| Compound | Space group | System | Theory | Volume [Å³/atom] |
|---|---|---|---|---|
| tetragonal LaFeNb2O7Br | P4/mmm, No. 123 | - | PET-OMat-S (machine-learned potential) | 15.7 |
| CrB-type LaGa | Cmcm | - | MACE-MPA-0 (machine-learned potential) | 27.9 |
| hexagonal SrCuGe | P6_3/mmc, No. 194 | - | vdW-DF-C09 | 23.0 |
| orthorhombic BaCuZn2 | Cmcm, No. 63 | uniaxial strain ε = -0.75% along [100] | PET-OMat-S (machine-learned potential) | 23.2 |
| NbMo7 | P4/mmm | at 5 GPa | DFT-PBEsol | 15.3 |
| Co2NiPd | P21/m | - | DFT-PBEsol | 11.6 |
| trigonal Ca2Al2Se5 | P-3m1, No. 164 | - | PET-MAD-S 1.6+D3(BJ) (machine-learned potential) | 25.6 |
| SrLa3Te4 | Cmmm | - | DFT-r2SCAN | 34.8 |
| cubic Fe3Al (triiron aluminide) | Fm-3m, No. 225 | - | TM | 11.5 |
| monoclinic RbAlP | C2/m, No. 12 | uniaxial strain ε = +1.6% along [010] | DFT-r2SCAN | 26.1 |
| SrAu2Zn2 | P4/nmm | - | PET-OMAD-S (machine-learned potential) | 20.7 |
| orthorhombic Pd6AuCu2Sn3 | Pmmm, No. 47 | under biaxial strain of -1.5% in the (010) plane | BEEF-vdW | 16.6 |